Simulation summary

According to LDA, LiZr<sub>4</sub>N<sub>4</sub>Cl<sub>4</sub> in No. 166 (biaxially strained by +1.5% in the (0001) plane, cell otherwise fixed) has a calculated band gap of 0.00 eV.